Task: estimate the PET-OMat-S (machine-learned potential) result for ordered Cd0.5Zn0.5Se0.375Te0.625 in Pm, monoclinic.
Answer: volume 30.4 Å³ per atom

Q: What does PBE+D3(BJ) give for PdZrWS6 in Cm, monoclinic?
A: The volume is 18.5 Å³ per atom.

Q: What does PBE+D3(BJ) give for ordered Hf0.5Ti0.5S2 in P2/m, monoclinic?
A: The volume is 19.8 Å³ per atom.

Task: estimate the LDA result for Ga3AsSb2 in Imm2.
Answer: volume 25.8 Å³ per atom